crystal; symmetry; system; theory; remark; result
monoclinic MgCrP2O7; C2; neutral O vacancy (site 4 of 4), 33-atom cell, from the pure elements; r²SCAN; -; defect formation energy 4.54 eV
CdGeN2; Pna21; -; r²SCAN; -; calculated smallest direct gap 1.459 eV
PbFCl-type GdOCl; -; (100) face, 9.7 Å film; HSE03; -; highest spin magnetic moment among all atomic sites 6.932 Bohr magnetons
monoclinic HfZr5N5; C2/m; (100) face, 4.8 Å film; BEEF-vdW; -; N(E) within ~0.2 eV of E_F 0.611 states/eV per atom
tetragonal RuPt; P4/mmm; (110) face, 11.4 Å film; GGA-PBEsol; -; WF 5.38 eV
cubic Cs2KVCl6; Fm-3m; substitutional Hf impurity at the vanadium site, 1 in 4; GGA-PBEsol; -; "spin polarization around the Fermi energy 100 %; total spin moment m_s of the cell 7 Bohr magnetons; highest spin magnetic moment among all atomic sites 2.103 Bohr magnetons"
cubic VCrRuGa; F-43m; (110) face, 6.3 Å film; GGA-PBEsol; doubtful; "N(E) within ~0.2 eV of E_F 0.854 states/eV per atom; spin polarization around the Fermi energy 0.74 %; highest spin magnetic moment among all atomic sites 2.793 Bohr magnetons"
Co2Ge3O8; C2/m; (100) surface, 14.3 Å film; HSE12s; -; total magnetic moment per atom 0.46 Bohr magnetons per atom
rhombohedral BaPd2Au; R-3m; -; r²SCAN; -; atomic volume 24.7 Å^3/atom
monoclinic Fe4ZnGa; C2/m; (100) face, 3.5 Å film; GGA-PBEsol; -; γ_surf 2.63 J/m²
triclinic Gd2Ge2O7; P1; neutral Gd vacancy (site 2 of 4), 44-atom cell, from the pure elements; GGA-PBEsol; doubtful; defect formation energy 13.95 eV
Sr2Ni3; Immm; (100) surface, 8.4 Å film; MGGAC; -; WF 2.72 eV
trigonal Ti2CoNi2Si4; P-3m1; neutral Si on the Ni site, 36-atom cell, from the pure elements; HSE; doubtful: it includes the strain energy of another functional's geometry; defect formation energy 1.59 eV
orthorhombic PdF4; Fdd2; (100) face, 6.9 Å film; LDA; -; WF 9.00 eV
TiMnAl2; P4/mmm; -; PET-OMat-S (machine-learned potential); -; frequency of the lowest Γ-point optical mode (negative values denote imaginary frequencies) 175.6 cm⁻¹
orthorhombic TiW; Cmme; (110) face, 5.1 Å film; r²SCAN; -; γ_surf 2.86 J/m²